Calculated properties

[r2SCAN meta-GGA] baddeleyite-type HfO2, H–S defect pair (H_{i}–S_{O}), O site surrounded by 3 Hf atoms averaging 2.08 Å away, m_tot(q = +2) = 1 μB, m_tot(q = +1) = 0 μB (remark: it has rearranged away from the named sites; one charge is never the lowest (negative U)): mass-weighted structural difference ΔQ = (Σ mi ΔR_i²)^½ between charge states +2 and +1 = 2.72 amu^½ Å, largest atom displacement on changing charge state, +2/+1 = 0.25 Å
[HSE06 hybrid DFT] monoclinic ZrO2 (space group P2_1/c, monoclinic), N substituting for O (N_{O}), O site surrounded by 3 Zr atoms averaging 2.09 Å away, m_tot(q = +1) = 0 μB, m_tot(q = 0) = 1 μB (remark: one charge is never the lowest (negative U)): mass-weighted structural difference ΔQ = (Σ mi ΔR_i²)^½ between charge states +1 and 0 = 5.49 amu^½ Å, largest atom displacement on changing charge state, +1/0 = 0.88 Å